InGa2Bi3 in I-4m2, +3% biaxial strain in the (001) plane, other dimensions held / PBEsol+D3(BJ) / electronic DOS in a window of about ±0.2 eV centered on the Fermi energy 0.162 states/eV per atom
ordered Ga₀.₅Al₀.₅BN₂ in P3m1, trigonal / DFT (r2SCAN) / electronic DOS in a window of about ±0.2 eV centered on the Fermi energy 0.157 states/eV per atom
Pd2 Si1 in P6₃/mmc, hexagonal, at p = 3 GPa / DFT (PBE) / electronic DOS in a window of about ±0.2 eV centered on the Fermi energy 0.459 states/eV per atom
HgSbTe2 in P-6m2 / RPBE (remark: doubtful) / electronic DOS in a window of about ±0.2 eV centered on the Fermi energy 0.774 states/eV per atom / avg. Fermi velocity vF 3.450 10⁵ m/s
C3 Ti1 V2 in P3̄m1, trigonal, same cell size and shape as Ta₂TiC₃ / WC / electronic DOS in a window of about ±0.2 eV centered on the Fermi energy 0.509 states/eV per atom
C15b Laves phase MgCu₄Sn, at p = 16 GPa / DFT (LDA) (remark: doubtful) / electronic DOS in a window of about ±0.2 eV centered on the Fermi energy 0.138 states/eV per atom
Au1 Co1 Ge2 in Pmn2₁, orthorhombic, [100] axis strained uniaxially by -1.5% / DFT (PBEsol) / electronic DOS in a window of about ±0.2 eV centered on the Fermi energy 0.430 states/eV per atom
Pd1 Pt3 in Cmmm, orthorhombic, [100] axis strained by +1%, remaining dimensions unchanged / AM05 / electronic DOS in a window of about ±0.2 eV centered on the Fermi energy 1.839 states/eV per atom